Computed values

crystal  space group  case  method  remark  log10 of the vacancy concentration per host atom required to trap 50% of the Ar at 100 °C  log10 of the vacancy concentration per host atom required to trap 50% of the Ar at 400 °C  log10 of the vacancy concentration per host atom required to trap 50% of the Ar at 800 °C
tantalum nitride (TaN)  P-6m2, no. 187  Ar bound to the N vacancy  r2SCAN+rVV10 on rescaled r2SCAN geometries  not checked against measurements; the small cell strains the interstitial, raising its energy; a lower, broken-up form of the interstitial isn't counted  -106.1  -58.6  -36.6
platinum dialuminide (PtAl2)  Fm-3m, no. 225  Ar bound to the Al vacancy  RPBE on rescaled r2SCAN geometries  not checked against measurements; the lowest interstitial has a host atom off its site, which may take a high barrier to reach; in the undisturbed crystal it would dissolve less, bind to vacancies much more strongly and perhaps move faster  -13.4  -7.1  -4.2